LiPO2 (R-3m) by GGA-PBE => c13 47.80 GPa, c33 169.5 GPa, c44 39.03 GPa, isotropic Poisson ratio (VRH) 0.285, polycrystalline longitudinal sound velocity 7.834 km s⁻¹, aggregate shear-wave velocity VS 4.294 km s⁻¹
tetragonal TiTaRuAl (P4mm, tetragonal) by GGA-PBEsol => c13 132.3 GPa, c33 159.6 GPa, c44 80.15 GPa, isotropic Poisson ratio (VRH) 0.316, polycrystalline longitudinal sound velocity 5.132 km s⁻¹, aggregate shear-wave velocity VS 2.662 km s⁻¹